{"compound": "scandium dioxide", "space_group": "C2/m", "system": "ε_biax = -1.2% in the (001) plane", "method": "HSE06", "volume [Å³ per atom]": 10.4}
{"compound": "Pb7S3SeTe3", "space_group": "R3m", "method": "PBEsol", "volume [Å³ per atom]": 29.1}
{"compound": "Ca2OsBiO6", "space_group": "R-3", "system": "ε_biax = -1% in the (0001) plane", "method": "SevenNet-0 (machine-learned potential)", "volume [Å³ per atom]": 14.0}
{"compound": "HgMnSeTe", "space_group": "P-4m2", "method": "r2SCAN", "remark": "not the ground state", "volume [Å³ per atom]": 30.5}
{"compound": "Sn4SiGe3", "space_group": "R3m", "method": "r2SCAN", "volume [Å³ per atom]": 28.5}
{"compound": "Zr2MnCu", "space_group": "P4/mmm", "system": "P4/mmm site ordering, fraction of unlike pairs = 67%", "method": "MACE-MPA-0 (machine-learned potential)", "volume [Å³ per atom]": 17.0}
{"compound": "C6Br6", "space_group": "P2_1/c", "system": "ε_biax = +1.5% in the (100) plane", "method": "HSE06+D3", "volume [Å³ per atom]": 23.4}
{"compound": "AuCuIn2Bi4", "space_group": "P3m1", "system": "ε_biax = -0.5% in the (0001) plane", "method": "PET-OMat-S (machine-learned potential)", "volume [Å³ per atom]": 28.4}